Calculated properties

PET-OMat-S (machine-learned potential) run on PdNiGe4 (R-3m) finished: elastic stiffness coefficient c44 = 26.98 GPa, ν_VRH = 0.377, longitudinal wave velocity of the polycrystalline aggregate = 4.167 km/s, isotropic aggregate VS = 1.851 km/s, θD from elastic constants = 241.0 K
SevenNet-l3i5 (machine-learned potential) run on Ge2ZrHfO6 (P4/mmm) finished: elastic stiffness coefficient c44 = 35.81 GPa, ν_VRH = 0.336, longitudinal wave velocity of the polycrystalline aggregate = 6.278 km/s, isotropic aggregate VS = 3.124 km/s, θD from elastic constants = 433.6 K
GFN1-xTB (tight binding) run on YGa5Al2O12 (R3) finished: elastic stiffness coefficient c44 = 16.30 GPa, ν_VRH = 0.400, longitudinal wave velocity of the polycrystalline aggregate = 5.482 km/s, isotropic aggregate VS = 2.237 km/s, θD from elastic constants = 344.7 K
PET-OMat-S (machine-learned potential) run on WN (P-6m2), on the lattice of NbN finished: elastic stiffness coefficient c44 = 46.25 GPa
SevenNet-0+D3(BJ) (machine-learned potential) run on BiIn3O6 (R3) finished: elastic stiffness coefficient c44 = 47.74 GPa, ν_VRH = 0.345, longitudinal wave velocity of the polycrystalline aggregate = 5.037 km/s, isotropic aggregate VS = 2.447 km/s, θD from elastic constants = 341.2 K
SevenNet-l3i5+D3(BJ) (machine-learned potential) run on Sc4InN5 (R-3m) finished: elastic stiffness coefficient c44 = 111.3 GPa, ν_VRH = 0.246, longitudinal wave velocity of the polycrystalline aggregate = 8.288 km/s, isotropic aggregate VS = 4.812 km/s, θD from elastic constants = 704.1 K
GGA-PBE run on WZ GaAs finished: elastic stiffness coefficient c44 = 31.93 GPa
SevenNet-l3i5 (machine-learned potential) run on MoCoNiSi6 (I4mm) finished: elastic stiffness coefficient c44 = 71.88 GPa, ν_VRH = 0.388, longitudinal wave velocity of the polycrystalline aggregate = 6.714 km/s, isotropic aggregate VS = 2.870 km/s, θD from elastic constants = 400.4 K